Computed values

At the r2SCAN meta-GGA level, tetragonal Sc₂BiO (No. 129) shows a number of electrons in occupied 3d states per Sc atom of 1.7, a normalized first moment of the occupied Sc 3d projected density of states about EF of -3.25 eV, a number of electrons in occupied 6s states per Bi atom of 1.7, a normalized first moment of the occupied Bi 6s projected density of states about EF of -11.82 eV, a number of electrons in occupied 6p states per Bi atom of 4.0 and a normalized first moment of the occupied Bi 6p projected density of states about EF of -3.21 eV.

According to r2SCAN meta-GGA, CuAl (P4/nmm) has a number of electrons in occupied 3d states per Cu atom of 9.7, a normalized first moment of the occupied Cu 3d projected density of states about EF of -4.23 eV, a number of electrons in occupied 3p states per Al atom of 2.5 and a normalized first moment of the occupied Al 3p projected density of states about EF of -4.73 eV.

According to r2SCAN+rVV10, monoclinic BiIn₃S₆ (No. 11) has a number of electrons in occupied 3p states per S atom of 4.6 and an occupied S 3p band centre relative to the VBM of -2.16 eV.

According to r2SCAN meta-GGA, Sc2MgSn2 (P4/mbm) has a number of electrons in occupied 3d states per Sc atom of 2.0, a normalized first moment of the occupied Sc 3d projected density of states about EF of -1.60 eV, a number of electrons in occupied 5s states per Sn atom of 1.5, a normalized first moment of the occupied Sn 5s projected density of states about EF of -7.98 eV, a number of electrons in occupied 5p states per Sn atom of 3.4 and a normalized first moment of the occupied Sn 5p projected density of states about EF of -2.82 eV.

According to r2SCAN meta-GGA, monoclinic Hf₄Zn₂In₅ (No. 10) has a number of electrons in occupied 5d states per Hf atom of 3.3, a normalized first moment of the occupied Hf 5d projected density of states about EF of -1.98 eV, a number of electrons in occupied 3d states per Zn atom of 9.9, a normalized first moment of the occupied Zn 3d projected density of states about EF of -7.52 eV, a number of electrons in occupied 5s states per In atom of 1.0 and a normalized first moment of the occupied In 5s projected density of states about EF of -6.21 eV.

At the r2SCAN+rVV10 level, CoTa2S5 (Cmcm) shows a number of electrons in occupied 3d states per Co atom of 7.7, a normalized first moment of the occupied Co 3d projected density of states about EF of -2.55 eV, a number of electrons in occupied 5d states per Ta atom of 3.8, a number of electrons in occupied 3p states per S atom of 4.5 and a normalized first moment of the occupied S 3p projected density of states about EF of -3.72 eV.

According to r2SCAN+rVV10, Rb2AgAlSb2 (Ibam) has a number of electrons in occupied 4p states per Rb atom of 6.0, an occupied Rb 4p band centre relative to the VBM of -12.26 eV, a number of electrons in occupied 4d states per Ag atom of 9.9, an occupied Ag 4d band centre relative to the VBM of -4.27 eV, a number of electrons in occupied 3p states per Al atom of 2.0 and a number of electrons in occupied 5s states per Sb atom of 1.6.

At the r2SCAN meta-GGA level, monoclinic Ni₃AlSi (No. 12) shows a number of electrons in occupied 3d states per Ni atom of 8.9, a normalized first moment of the occupied Ni 3d projected density of states about EF of -2.45 eV, a number of electrons in occupied 3p states per Al atom of 2.4, a normalized first moment of the occupied Al 3p projected density of states about EF of -4.70 eV, a number of electrons in occupied 3p states per Si atom of 3.0 and a normalized first moment of the occupied Si 3p projected density of states about EF of -5.33 eV.

At the r2SCAN+rVV10 level, orthorhombic ordered Cs₀.₅Na₀.₅Sb (No. 62) shows a number of electrons in occupied 5p states per Cs atom of 6.0, a normalized first moment of the occupied Cs 5p projected density of states about EF of -9.72 eV, a number of electrons in occupied 5s states per Sb atom of 1.7, a normalized first moment of the occupied Sb 5s projected density of states about EF of -9.31 eV, a number of electrons in occupied 5p states per Sb atom of 3.8 and a normalized first moment of the occupied Sb 5p projected density of states about EF of -2.50 eV.

According to r2SCAN meta-GGA, orthorhombic ZrTa₅ (No. 65) has a number of electrons in occupied 4d states per Zr atom of 3.2, a normalized first moment of the occupied Zr 4d projected density of states about EF of -1.57 eV, a number of electrons in occupied 5d states per Ta atom of 4.0 and a normalized first moment of the occupied Ta 5d projected density of states about EF of -1.63 eV.

According to r2SCAN+rVV10, monoclinic C₄H₁₄Li₂O₁₂P₄ (No. 15) has a number of electrons in occupied 2p states per O atom of 5.0 and an occupied O 2p band centre relative to the VBM of -2.71 eV.

According to r2SCAN meta-GGA, Fe2Pd9Ag (P4/mmm) has a number of electrons in occupied 3d states per Fe atom of 6.3, a normalized first moment of the occupied Fe 3d projected density of states about EF of -4.04 eV, a number of electrons in occupied 4d states per Pd atom of 9.3, a normalized first moment of the occupied Pd 4d projected density of states about EF of -2.74 eV, a number of electrons in occupied 4d states per Ag atom of 9.8 and a normalized first moment of the occupied Ag 4d projected density of states about EF of -4.36 eV.